DFT results

Task: estimate the r2SCAN result for AlPdZr (Cmcm, No. 63).
Answer: Zr 4d PDOS per atom integrated over occupied states 2.9, band center ε_4d − EF of occupied Zr states -2.19 eV, Pd 4d PDOS per atom integrated over occupied states 9.2, band center ε_4d − EF of occupied Pd states -4.19 eV, Al 3p PDOS per atom integrated over occupied states 2.4 and band center ε_3p − EF of occupied Al states -3.14 eV

Task: estimate the r2SCAN result for Fr2TeO2F4 (C2/m, No. 12).
Answer: b-axis hole effective mass 2.2 m_0 and hole mass 19° off [101] 8.5 m_0

Task: estimate the r2SCAN result for Ir2RhCo2Ca2B4 (Fmmm, No. 69).
Answer: 44 component of the elastic stiffness tensor in Voigt notation 74.9 GPa, 55 component of the elastic stiffness tensor in Voigt notation 99.0 GPa and 66 component of the elastic stiffness tensor in Voigt notation 61.1 GPa

Q: What does r²SCAN+rVV10 give for KIn(C2O4)2·4H2O (I41/a)?
A: The average K Bader charge is 0.89 e, the average In Bader charge is 2.09 e, the average H Bader charge is 0.62 e, the average C Bader charge is 1.75 e and the average O Bader charge is -1.25 e.

Task: estimate the r²SCAN+U result for FeCo2F8 (Fmm2, No. 42).
Answer: ΔE_hull 62 meV per atom and ρ_calc 4.50 g/cm^3

Task: estimate the r2SCAN result for AlRu5Hf4 (P4/mmm, No. 123).
Answer: ε2^inter(0.5 eV) 21, ε2^inter(0.75 eV) 13, ε2^inter(1 eV) 11, ε2^inter(1.25 eV) 18, ε2^inter(1.5 eV) 22 and ε2^inter(2 eV) 20

Q: What does r2SCAN give for OsFrF6 (R-3, No. 148)?
A: The average Bader volume per Fr atom is 40.2 Å³, the average Bader volume per Os atom is 10.4 Å³ and the average Bader volume per F atom is 16.5 Å³.

Q: What does r2SCAN give for CaIrO3-type alumina?
A: The electron effective mass for density of states calculations is 0.38 m_0, the effective conduction band density of states (300 K) is 5.8e+18 cm⁻³, the splitting between the lowest and second-lowest conduction bands is 2.08 eV, the effective hole mass is 1.2 m_0, the density-of-states mass md* for holes is 2.5 m_0 and the valence band effective density of states Nv at 300 K is 9.9e+19 cm⁻³.

Task: estimate the r2SCAN result for Ga4AgIr3La2 (P-4m2, No. 115).
Answer: formation energy -0.69 eV/atom

Q: What does r²SCAN+U give for Li2NiC2O6 (P2_1/c, No. 14)?
A: The valence band effective density of states Nv at 300 K is 2.2e+20 cm⁻³, the separation of the two highest valence bands in the VBM spin channel is 0.00 eV and the energy spacing ΔE between the α- and β-spin valence-band tops is 0.76 eV.

Task: estimate the r2SCAN result for Ga2AuNi2 (P4/mbm, No. 127).
Answer: Ga 4p PDOS per atom integrated over occupied states 2.5 and band center ε_4p − EF of occupied Ga states -4.33 eV

Task: estimate the r²SCAN+rVV10 result for NiNb2Se4S2 (C2/m, No. 12).
Answer: free-carrier plasma energy without interband screening 2.21 eV, lowest of the three principal unscreened plasma energies 0.35 eV, lowest volume plasmon energy Ep 9.02 eV, percentage of solar radiation absorbed by an opaque slab 62 %, visible light transmittance of a 10 nm film 38 % and width of the energy range where the principal components of Re ε differ in sign 0.12 eV

Q: What does r2SCAN give for colemanite (CaB3O4(OH)3·H2O)?
A: The calculated smallest direct gap is 6.43 eV.

Q: What does r²SCAN shifted to the HSE06 gap give for CuTa2O6 (Imm2)?
A: The optical absorption edge at 1 μm⁻¹ (direct transitions only) is 3.56 eV, the calculated onset–gap separation (E_onset − E_gap) is 0.03 eV, the optical absorption edge at 10 μm⁻¹ (direct transitions only) is 3.83 eV, the direct absorption coefficient at 589 nm is 0.00 per μm and the theoretical maximum power conversion efficiency of a 0.5 μm thick solar cell from direct absorption is 1.0 %.

Task: estimate the r²SCAN+U+rVV10 result for SnMn2Tl3Cl9 (P-3m1, No. 164).
Answer: calculated smallest direct gap 3.05 eV and calculated electronic band gap Eg with SOC included 2.60 eV

Task: estimate the r²SCAN+rVV10 result for IrPd2Te6 (P-31m, No. 162).
Answer: ωp 4.47 eV, root-mean-square Fermi velocity 8.03 ×10⁵ m/s, resistivity–mean free path product (ρλ) 21.3 ×10⁻¹⁶ Ω m², smallest intraband plasma frequency 3.91 eV, largest principal plasma frequency 4.73 eV and ρλ along the most favorable axis 19.5 ×10⁻¹⁶ Ω m²

Task: estimate the r²SCAN+rVV10 shifted to the HSE06 gap result for PbCa2NaCl8 (P2/m, No. 10).
Answer: refractive index extrapolated to infinite wavelength 2.22, clamped-ion dielectric permittivity ε(∞) 4.93, RI at 589 nm 1.66, birefringence in the long-wavelength limit 0.329, birefringence Δn at 589 nm 0.256 and optical absorption edge at 1 μm⁻¹ (direct transitions only) 0.89 eV

Q: What does r²SCAN+U shifted to the HSE06 gap give for VNbCa2O6 (P-1, No. 2)?
A: The calculated onset–gap separation (E_onset − E_gap) is 0.97 eV, the optical absorption edge at 10 μm⁻¹ (direct transitions only) is 3.67 eV, the direct absorption coefficient at 589 nm is 0.00 per μm and the theoretical maximum power conversion efficiency of a 0.5 μm thick solar cell from direct absorption is 7.9 %.

Q: What does r2SCAN give for Cu2SrSiP (I4mm, No. 107)?
A: The average Bader volume per Sr atom is 16.7 Å³, the average Bader volume per Cu atom is 14.2 Å³, the average Bader volume per Si atom is 17.2 Å³ and the average Bader volume per P atom is 22.0 Å³.

Task: estimate the r²SCAN+U result for ReU3Cs2O12 (R-3m, No. 166).
Answer: net magnetization 0.00 μB per atom

Task: estimate the r2SCAN result for Mn2Hf (R-3m, No. 166).
Answer: σ_abs/V for a small spherical nanoparticle in water at λ = 400–700 nm 13 μm²/μm³ and σ_abs/V for a small spherical nanoparticle in water at λ = 700–1350 nm 4.6 μm²/μm³

Task: estimate the r2SCAN result for CoCrAs (Pnma, No. 62).
Answer: 44 component of the elastic stiffness tensor in Voigt notation 72.9 GPa, 55 component of the elastic stiffness tensor in Voigt notation 79.0 GPa and 66 component of the elastic stiffness tensor in Voigt notation 53.6 GPa

Q: What does r2SCAN give for InNi4Sr2As3 (P-4m2, No. 115)?
A: The ε2^inter(0.5 eV) is 54, the ε2^inter(0.75 eV) is 31, the ε2^inter(1 eV) is 21, the ε2^inter(1.25 eV) is 18, the ε2^inter(1.5 eV) is 15 and the ε2^inter(2 eV) is 10.

Q: What does r2SCAN give for Nb4Ti2C3Sb3 (C2/c, No. 15)?
A: The average Bader volume per Ti atom is 9.6 Å³, the average Bader volume per Nb atom is 13.5 Å³, the average Bader volume per C atom is 12.8 Å³ and the average Bader volume per Sb atom is 25.4 Å³.